DFT results

r²SCAN predicts that PrCoC₂ (Cc, No. 9) has an electrons per atom (filled shells, Pr 5d) of 2.0, a band centre from the Fermi level (filled shells, Pr 5d) of -3.56 eV, an electrons per atom (filled shells, Co 3d) of 7.8, a band centre from the Fermi level (filled shells, Co 3d) of -1.69 eV, an electrons per atom (filled shells, C 2p) of 3.2 and a band centre from the Fermi level (filled shells, C 2p) of -5.00 eV. r²SCAN+rVV10 predicts that C9H19ClN2O2S2Si (Pc) has an electrons per atom (filled shells, C 2p) of 2.9, a band centre from the valence band top (filled shells, C 2p) of -5.41 eV, an electrons per atom (filled shells, O 2p) of 4.6, a band centre from the valence band top (filled shells, O 2p) of -5.05 eV, an electrons per atom (filled shells, S 3p) of 4.3 and a band centre from the valence band top (filled shells, S 3p) of -1.93 eV. r²SCAN predicts that RuRhAl₂ (P4/mmm, No. 123) has an electrons per atom (filled shells, Ru 4d) of 7.7, a band centre from the Fermi level (filled shells, Ru 4d) of -2.13 eV, an electrons per atom (filled shells, Rh 4d) of 8.5, a band centre from the Fermi level (filled shells, Rh 4d) of -2.86 eV, an electrons per atom (filled shells, Al 3p) of 2.0 and a band centre from the Fermi level (filled shells, Al 3p) of -3.94 eV. r²SCAN gives BaPt₂ZnIn (I4̄m2, No. 119) an electrons per atom (filled shells, In 5s) of 1.5, a band centre from the Fermi level (filled shells, In 5s) of -5.78 eV, an electrons per atom (filled shells, In 5p) of 2.3 and a band centre from the Fermi level (filled shells, In 5p) of -3.49 eV. r²SCAN+rVV10 predicts that C₁₆H₂₄CaN₆O₁₀S₄ (P1̄, No. 2) has an electrons per atom (filled shells, C 2p) of 2.8, a band centre from the valence band top (filled shells, C 2p) of -5.00 eV, an electrons per atom (filled shells, O 2p) of 5.0, a band centre from the valence band top (filled shells, O 2p) of -3.99 eV, an electrons per atom (filled shells, N 2p) of 3.6 and a band centre from the valence band top (filled shells, N 2p) of -5.61 eV. r²SCAN predicts that ZrNi₆Zn₅ (P2/m, No. 10) has an electrons per atom (filled shells, Zr 4d) of 3.6, a band centre from the Fermi level (filled shells, Zr 4d) of -3.03 eV, an electrons per atom (filled shells, Ni 3d) of 9.0, a band centre from the Fermi level (filled shells, Ni 3d) of -2.00 eV, an electrons per atom (filled shells, Zn 3d) of 10 and a band centre from the Fermi level (filled shells, Zn 3d) of -7.48 eV. r²SCAN gives AgCuSe (Cmcm) an electrons per atom (filled shells, Ag 4d) of 9.8, a band centre from the valence band top (filled shells, Ag 4d) of -4.75 eV, an electrons per atom (filled shells, Cu 3d) of 9.8, a band centre from the valence band top (filled shells, Cu 3d) of -2.78 eV, an electrons per atom (filled shells, Se 4p) of 4.9 and a band centre from the valence band top (filled shells, Se 4p) of -4.42 eV. r²SCAN gives YCu₈Zn₃ (P3m1, No. 156) an electrons per atom (filled shells, Y 4d) of 2.6, a band centre from the Fermi level (filled shells, Y 4d) of -2.89 eV, an electrons per atom (filled shells, Cu 3d) of 9.8, a band centre from the Fermi level (filled shells, Cu 3d) of -3.31 eV, an electrons per atom (filled shells, Zn 3d) of 10 and a band centre from the Fermi level (filled shells, Zn 3d) of -7.51 eV. r²SCAN predicts that La₂Ir₂Zn (C2/c, No. 15) has an electrons per atom (filled shells, La 5d) of 2.3, a band centre from the Fermi level (filled shells, La 5d) of -2.70 eV, an electrons per atom (filled shells, La 4f) of 0.2, a band centre from the Fermi level (filled shells, La 4f) of -2.11 eV, an electrons per atom (filled shells, Ir 5d) of 8.1 and a band centre from the Fermi level (filled shells, Ir 5d) of -2.58 eV. r²SCAN gives CuNi₃Se₆ (R3, No. 146) an electrons per atom (filled shells, Cu 3d) of 9.6, a band centre from the Fermi level (filled shells, Cu 3d) of -3.12 eV, an electrons per atom (filled shells, Ni 3d) of 8.6, a band centre from the Fermi level (filled shells, Ni 3d) of -2.48 eV, an electrons per atom (filled shells, Se 4p) of 4.4 and a band centre from the Fermi level (filled shells, Se 4p) of -3.74 eV. r²SCAN gives Dy4PdGa12 (Im-3m) an electrons per atom (filled shells, Dy 5d) of 2.4, a band centre from the Fermi level (filled shells, Dy 5d) of -2.81 eV, an electrons per atom (filled shells, Pd 4d) of 9.2, a band centre from the Fermi level (filled shells, Pd 4d) of -3.97 eV, an electrons per atom (filled shells, Ga 4s) of 1.1 and a band centre from the Fermi level (filled shells, Ga 4s) of -6.45 eV. r²SCAN gives Ba₄LuRe₂O₁₂ (R3̄m, No. 166) an electrons per atom (filled shells, Re 5d) of 3.9, a band centre from the Fermi level (filled shells, Re 5d) of -7.03 eV, an electrons per atom (filled shells, O 2p) of 4.9 and a band centre from the Fermi level (filled shells, O 2p) of -4.63 eV. r²SCAN+rVV10 gives C₁₄H₁₄Br₄O₅ (P1̄, No. 2) an electrons per atom (filled shells, C 2p) of 2.6, a band centre from the valence band top (filled shells, C 2p) of -5.20 eV, an electrons per atom (filled shells, H 1s) of 0.5, a band centre from the valence band top (filled shells, H 1s) of -6.36 eV, an electrons per atom (filled shells, O 2p) of 4.7 and a band centre from the valence band top (filled shells, O 2p) of -4.90 eV. r²SCAN predicts that La₂Pd₂Ga (P4/mbm, No. 127) has an electrons per atom (filled shells, La 5d) of 2.1, a band centre from the Fermi level (filled shells, La 5d) of -2.35 eV, an electrons per atom (filled shells, La 4f) of 0.2, a band centre from the Fermi level (filled shells, La 4f) of -2.10 eV, an electrons per atom (filled shells, Pd 4d) of 9.2 and a band centre from the Fermi level (filled shells, Pd 4d) of -3.43 eV. r²SCAN gives MgPtIrO6 (P-31c) an electrons per atom (filled shells, Pt 5d) of 7.5, a band centre from the valence band top (filled shells, Pt 5d) of -4.10 eV, an electrons per atom (filled shells, Ir 5d) of 6.2, a band centre from the valence band top (filled shells, Ir 5d) of -4.89 eV, an electrons per atom (filled shells, O 2p) of 4.9 and a band centre from the valence band top (filled shells, O 2p) of -3.85 eV. r²SCAN gives Sc₃Pd₄Ge₄ (Immm, No. 71) an electrons per atom (filled shells, Sc 3d) of 1.8, a band centre from the Fermi level (filled shells, Sc 3d) of -2.12 eV, an electrons per atom (filled shells, Pd 4d) of 9.2, a band centre from the Fermi level (filled shells, Pd 4d) of -3.83 eV, an electrons per atom (filled shells, Ge 4s) of 1.4 and a band centre from the Fermi level (filled shells, Ge 4s) of -9.23 eV. r²SCAN gives HfZn₂Ga (P4/mmm, No. 123) an electrons per atom (filled shells, Ga 4p) of 2.8 and a band centre from the Fermi level (filled shells, Ga 4p) of -3.32 eV. r²SCAN gives Ba₃Ag₉Al₂ (Immm, No. 71) an electrons per atom (filled shells, Ba 5p) of 6.0, a band centre from the Fermi level (filled shells, Ba 5p) of -14.19 eV, an electrons per atom (filled shells, Ag 4d) of 9.9, a band centre from the Fermi level (filled shells, Ag 4d) of -5.02 eV, an electrons per atom (filled shells, Al 3p) of 2.8 and a band centre from the Fermi level (filled shells, Al 3p) of -2.54 eV. r²SCAN+rVV10 predicts that Cs₂OsCl₅F (I4mm, No. 107) has an electrons per atom (filled shells, F 2p) of 5.5 and a band centre from the valence band top (filled shells, F 2p) of -5.27 eV. r²SCAN gives Y₈SnGe₅ (I4̄, No. 82) an electrons per atom (filled shells, Ge 4s) of 1.4, a band centre from the Fermi level (filled shells, Ge 4s) of -8.42 eV, an electrons per atom (filled shells, Ge 4p) of 3.3 and a band centre from the Fermi level (filled shells, Ge 4p) of -2.16 eV. r²SCAN predicts that YAuGe (P6₃mc, No. 186) has an electrons per atom (filled shells, Y 4d) of 2.1, a band centre from the Fermi level (filled shells, Y 4d) of -3.61 eV, an electrons per atom (filled shells, Au 5d) of 9.5, a band centre from the Fermi level (filled shells, Au 5d) of -6.00 eV, an electrons per atom (filled shells, Ge 4s) of 1.4 and a band centre from the Fermi level (filled shells, Ge 4s) of -9.65 eV. r²SCAN+rVV10 predicts that PdPtTe₃ (R3̄m, No. 166) has an electrons per atom (filled shells, Te 5p) of 4.1 and a band centre from the Fermi level (filled shells, Te 5p) of -3.67 eV. r²SCAN gives Ti₂Mo₄Ga₃C₃ (C2/c, No. 15) an electrons per atom (filled shells, Ti 3d) of 2.9, a band centre from the Fermi level (filled shells, Ti 3d) of -2.80 eV, an electrons per atom (filled shells, Mo 4d) of 5.1, a band centre from the Fermi level (filled shells, Mo 4d) of -3.51 eV, an electrons per atom (filled shells, Ga 4s) of 1.1 and a band centre from the Fermi level (filled shells, Ga 4s) of -6.69 eV. r²SCAN predicts that SrLa2Ag3 (P4/mmm) has an electrons per atom (filled shells, La 5d) of 2.4, a band centre from the Fermi level (filled shells, La 5d) of -1.69 eV, an electrons per atom (filled shells, La 4f) of 0.1, a band centre from the Fermi level (filled shells, La 4f) of -1.58 eV, an electrons per atom (filled shells, Ag 4d) of 9.8 and a band centre from the Fermi level (filled shells, Ag 4d) of -4.99 eV. r²SCAN+U gives LiZn₂V₃O₈ (C2/c, No. 15) an electrons per atom (filled shells, Zn 3d) of 9.9, a band centre from the valence band top (filled shells, Zn 3d) of -5.76 eV, an electrons per atom (filled shells, V 3d) of 3.0, a band centre from the valence band top (filled shells, V 3d) of -3.32 eV, an electrons per atom (filled shells, O 2p) of 5.1 and a band centre from the valence band top (filled shells, O 2p) of -4.19 eV. r²SCAN+rVV10 predicts that C7H6ClFN2S (P-1) has an electrons per atom (filled shells, S 3p) of 4.4, a band centre from the valence band top (filled shells, S 3p) of -1.12 eV, an electrons per atom (filled shells, Cl 3p) of 5.0, a band centre from the valence band top (filled shells, Cl 3p) of -3.74 eV, an electrons per atom (filled shells, F 2p) of 5.2 and a band centre from the valence band top (filled shells, F 2p) of -6.40 eV. r²SCAN gives Rh₃CuB₂ (C2/m, No. 12) an electrons per atom (filled shells, Rh 4d) of 8.2, a band centre from the Fermi level (filled shells, Rh 4d) of -3.15 eV, an electrons per atom (filled shells, Cu 3d) of 9.7, a band centre from the Fermi level (filled shells, Cu 3d) of -2.55 eV, an electrons per atom (filled shells, B 2p) of 2.3 and a band centre from the Fermi level (filled shells, B 2p) of -5.22 eV. r²SCAN+rVV10 gives C₁₄H₁₁N₂NdO₁₁ (P1̄, No. 2) an electrons per atom (filled shells, C 2p) of 2.5, a band centre from the valence band top (filled shells, C 2p) of -5.10 eV, an electrons per atom (filled shells, O 2p) of 4.8 and a band centre from the valence band top (filled shells, O 2p) of -3.07 eV. r²SCAN gives Y₂Ni₆B (Fm3̄m, No. 225) an electrons per atom (filled shells, Y 4d) of 2.4, a band centre from the Fermi level (filled shells, Y 4d) of -3.15 eV, an electrons per atom (filled shells, Ni 3d) of 8.9, a band centre from the Fermi level (filled shells, Ni 3d) of -2.21 eV, an electrons per atom (filled shells, B 2p) of 2.9 and a band centre from the Fermi level (filled shells, B 2p) of -4.31 eV. r²SCAN predicts that Pd₈ZnSe₂ (Cm, No. 8) has an electrons per atom (filled shells, Pd 4d) of 9.3, a band centre from the Fermi level (filled shells, Pd 4d) of -2.66 eV, an electrons per atom (filled shells, Zn 3d) of 10, a band centre from the Fermi level (filled shells, Zn 3d) of -6.89 eV, an electrons per atom (filled shells, Se 4p) of 4.2 and a band centre from the Fermi level (filled shells, Se 4p) of -5.65 eV. r²SCAN+rVV10 gives Mn₃PS₈ (R3̄m, No. 166) an electrons per atom (filled shells, Mn 3d) of 5.3, a band centre from the valence band top (filled shells, Mn 3d) of -3.64 eV, an electrons per atom (filled shells, P 3p) of 2.8, an electrons per atom (filled shells, S 3p) of 4.5 and a band centre from the valence band top (filled shells, S 3p) of -3.54 eV. r²SCAN gives AgIn₃ (Pm3̄m, No. 221) an electrons per atom (filled shells, Ag 4d) of 9.7, a band centre from the Fermi level (filled shells, Ag 4d) of -5.53 eV, an electrons per atom (filled shells, In 5s) of 1.2, a band centre from the Fermi level (filled shells, In 5s) of -5.29 eV, an electrons per atom (filled shells, In 5p) of 1.9 and a band centre from the Fermi level (filled shells, In 5p) of -3.23 eV.